Computed values

hybrid DFT (HSE06) run on SrGe2 in R-3m, No. 166 (remark: doubtful: it includes the strain energy of another functional's geometry) finished: ΔEf = -0.50 eV atom⁻¹
DFT (LDA) run on YAsS4 in P-1, No. 2, sheet, thickness of 2 layers finished: calculated smallest direct gap = 1.546 eV
DFT (r2SCAN) run on RuMo2Se4 in P-1, No. 2, S at the Se position (site 4 of 4), on 1 of 16 sublattice sites finished: substitution energy = -0.33 eV
EV93 run on PdLaGeN in P4/nmm, No. 129 finished: density of states N(E) averaged over approximately EF ± 0.2 eV = 0.418 states/eV per atom
DD-PBE0 run on V2Mg3O8 in R-3m, No. 166 finished: calculated width of the largest electronic gap close to EF = 6.134 eV, calculated HOMO-LUMO energy gap ΔEHL = 6.134 eV [lab value: V2Mg3O8 (Cmce): optical gap 3.85 eV (fundamental absorption boundary, optical absorption)]
HISS run on NiPt5 in P-62m, No. 189, (10-10) face, 4.1 Å slab (remark: doubtful: it includes the strain energy of another functional's geometry) finished: E_surf = 1.83 J m⁻²
DD-r2SCANH run on PbAgCsF6 in P312, No. 149, Ga at the Pb position, Ga doping level: 25% finished: calculated HOMO-LUMO energy gap ΔEHL = 2.137 eV, net μ_spin per cell = 1 Bohr magnetons, maximum local spin moment = 0.728 Bohr magnetons
hybrid DFT (HSE06) run on GaYO3 in C2/c, No. 15, neutral vacancy on the O sublattice (site 1 of 3), 40-atom cell, chemical potentials of the pure elements finished: formation energy E_f = 5.23 eV
DFT (PBEsol) run on Rb2Al3 in I4/mmm finished: calculated band gap = 0.00 eV
DFT (r2SCAN) run on NbNaCs2OF5 in I4mm, No. 107, vanadium at the Nb position, on 1 of 4 sublattice sites finished: unit cell dimension a = 6.292 angstrom, lattice parameter c = 8.723 angstrom, average distance from the dopant site to its nearest neighbor = 1.642 angstrom, atomic volume change ΔΩ/Ω0 = -1.141 %
r2SCAN+rVV10 run on Ag4PdSr in F-43m, No. 216, neutral vacancy on the Ag sublattice, 24-site supercell finished: density of states N(E) averaged over approximately EF ± 0.4 eV = 0.289 states/eV per atom
HSE12s run on CdMg5S6, (010) film, film thickness ~11 Å, {110}-oriented with respect to the parent cubic axes, Se in place of the outermost S finished: calculated band gap = 1.81 eV